When rhombohedral YSc(BO3)2 (R-3, rhombohedral) is calculated with diffusion Monte Carlo on cohesion (with LDA's fixed nodes, against r²SCAN), the diffusion Monte Carlo correction to the cohesive energy is 0.03 eV per atom.
When tetragonal (ClF6)(BF4) (P4/n, tetragonal) is calculated with diffusion Monte Carlo on cohesion (with LDA's fixed nodes, against r²SCAN), the diffusion Monte Carlo correction to the cohesive energy is -0.13 eV per atom.
We ran diffusion Monte Carlo on cohesion (with LDA's fixed nodes, against r²SCAN) on rhombohedral YScO3 (R3c, rhombohedral) and found that its diffusion Monte Carlo correction to the cohesive energy is 0.03 eV per atom.
When orthorhombic BaSi2 (Pnma, orthorhombic) is calculated with diffusion Monte Carlo on cohesion (with LDA's fixed nodes, against r²SCAN+rVV10), the diffusion Monte Carlo correction to the cohesive energy is -0.31 eV per atom.
We ran diffusion Monte Carlo on cohesion (with LDA's fixed nodes, against r²SCAN) on orthorhombic SiNF (Pca2_1, orthorhombic) and found that its diffusion Monte Carlo correction to the cohesive energy is 0.10 eV per atom.
We ran diffusion Monte Carlo on cohesion (with LDA's fixed nodes, against r²SCAN+rVV10) on monoclinic Mg3Te2Se (Cc, monoclinic) and found that its diffusion Monte Carlo correction to the cohesive energy is -0.08 eV per atom.
We ran diffusion Monte Carlo on cohesion (with LDA's fixed nodes, against r²SCAN) on orthorhombic TeSeO4 (Ima2, orthorhombic) and found that its diffusion Monte Carlo correction to the cohesive energy is -0.15 eV per atom.
We ran diffusion Monte Carlo on cohesion (with LDA's fixed nodes, against r²SCAN) on monoclinic BaP3 (C2/m, monoclinic) and found that its diffusion Monte Carlo correction to the cohesive energy is -0.13 eV per atom.